Arsenic substituting for tellurium (AsTe) (10-fold site) in K5Te3 (P-1) (1 out of 12) was studied in r²SCAN (remark: doubtful: the moment doesn't fit the electron count, so bands are partly filled on this k-mesh), where its total spin magnetic moment of the cell equals 2 μ_B and its maximum atom-resolved spin moment equals 1.206 μ_B.
Within HSE03, gallium substituting for silicon (GaSi) in β-SiC (1 out of 27) (remark: doubtful) is found to have a total spin magnetic moment of the cell of 0.250 μ_B and a maximum atom-resolved spin moment of 0.023 μ_B.
Neutral fluorine at an interstitial site (F_i) in rutile SnO2 (24-atom host supercell) was studied in r2SCAN+rVV10, where its total spin magnetic moment of the cell equals 1 μ_B and its maximum atom-resolved spin moment equals 0.337 μ_B.
Within revPBE+D3(BJ), neutral fluorine at an interstitial site (F_i) in MgZnSi2O6 (R3) (40-atom host supercell) is found to have a total spin magnetic moment of the cell of 1 μ_B and a maximum atom-resolved spin moment of 0.613 μ_B.
Within GGA-PBEsol, Ti substituting for Sc in MgSc2S4 (I41/amd) (1 in 8) (remark: doubtful: the moment doesn't fit the electron count, so bands are partly filled on this k-mesh) is found to have a total spin magnetic moment of the cell of 0.776 μ_B and a maximum atom-resolved spin moment of 0.543 μ_B.
Within HSE06, a neutral H interstitial in Al6P5As (Pmm2) (24-atom cell) (remark: doubtful) is found to have a total spin magnetic moment of the cell of 0.000 μ_B and a maximum atom-resolved spin moment of 0.000 μ_B.
Within r2SCAN+D3(BJ), a neutral gallium vacancy defect (VGa) in GaP (32-atom host supercell) (remark: doubtful: the moment doesn't fit the electron count, so bands are partly filled on this k-mesh) is found to have a total spin magnetic moment of the cell of 1.889 μ_B and a maximum atom-resolved spin moment of 0.199 μ_B.
Within GGA-PBEsol, calcium substituting for yttrium (CaY) in Ba2YRuO6 (Fm-3m) (1 out of 4) (remark: doubtful: the moment doesn't fit the electron count, so bands are partly filled on this k-mesh) is found to have a total spin magnetic moment of the cell of 8.028 μ_B and a maximum atom-resolved spin moment of 1.571 μ_B.